Calculated properties

Task: estimate the DFT-PBEsol result for a gold substitutional on magnesium in MgZnSiO4 (#74) (1 in 4).
Answer: unit cell dimension a 5.609 Å, cell length b 5.766 Å, cell parameter along the c axis 8.736 Å, average distance from the dopant site to its 4 nearest neighbors 2.232 Å and lattice volume change on a per-atom basis 2.256 %

Task: estimate the DFT-PBEsol result for a thin (001)-oriented layer of NiSi (nickel monosilicide) (about 11 Å thick, with Pd for the outermost Ni).
Answer: D(E) averaged from about 0.2 eV below to about 0.2 eV above EF 0.334 states/eV per atom

Q: What does DFT-PBE give for a silicon substitutional on carbon in Nb5C2N3 (#187) (1 in 8) (remark: doubtful: it includes the strain energy of another functional's geometry)?
A: The substitution energy E_sub is 3.08 eV.

Q: What does DFT-PBE give for K4AgAuSb2 (#12)?
A: The electron band mass is 0.36 mₑ.

Task: estimate the rSCAN result for a neutral silicon vacancy defect (site 3 of 5) in ordered Si2.5Ge0.5N4 (#6) (28-atom cell).
Answer: total spin moment ms of the cell 4 μB and maximum local spin moment 0.408 μB

Q: What does WC give for a neutral Ir vacancy in Li2IrIn (F-43m) (32-atom cell, from the pure elements) (remark: doubtful: it includes the strain energy of another functional's geometry)?
A: The energy of formation is 0.35 eV.

Task: estimate the vdW-DF-C09 result for a nanosheet of HfPt2SSe5 (#8) (1 layer) (remark: doubtful).
Answer: electron affinity 4.89 eV

Q: What does DFT (LDA) give for Pt (Cmcm)?
A: The D(E) averaged from about 0.4 eV below to about 0.4 eV above EF is 1.560 states/eV per atom.

Task: estimate the PBE+D3(BJ) result for AuLiGa(110) (#216) (19.1 Å film).
Answer: WF 3.44 eV

Task: estimate the DFT (LDA) result for a nanosheet of CdI2-type hafnium diselenide (4 layers).
Answer: electron affinity 5.25 eV

Q: What does HSE06@PBE give for B1 strontium sulfide(001) (14.9 Å film)?
A: The theoretical bandgap is 3.50 eV.
When bulk SrS (Fm-3m) is measured, the band gap is 4.1 eV (298 K).

Task: estimate the DFT-PBEsol result for a neutral Cu vacancy in MgCuSb (I-4m2) (under -1.5% of biaxial strain in the (001) plane, 24-atom cell, from the pure elements).
Answer: energy of formation 0.08 eV